[r²SCAN+rVV10] non-crystalline Si₀.₅₇Y₀.₃Al₀.₁₃O₀.₆₃N₀.₇₇ (remark: a learned potential made the glass): density = 3.740 g/cm³, Young's modulus = 150 GPa, mean coordination of the cations = 4.74, mean bond length = 1.996 Å, formation energy = -2.20 eV/atom